compound; system; method; remark; raw formation energy of an added O atom with respect to O2 at 0 K [eV]
a shorted capacitor of polar (Pca21) Hf0.5Zr0.5O2 (001) between Ti-ended TiN(111) electrodes; 8 cation planes thick, ordered alloy, rock-salt TiN strained to fit the film, abrupt single-domain model, polarization counted from cubic fluorite, polarized from bottom to top, with one added O atom between cation planes 1 and 2 from the bottom, one per 79 Å², neutral cell; PBEsol with a finer k-mesh on r²SCAN+rVV10 geometries; "not checked against measurements; the film became distorted at an interface"; -2.47